r²SCAN run on orthorhombic Th4N2Bi2SO (C222, no. 21), under biaxial strain of +1.5% in the (100) plane finished: mean atomic volume = 24.0 Å³ per atom
PBEsol run on Ti2MoRh (Fm-3m) finished: mean atomic volume = 14.7 Å³ per atom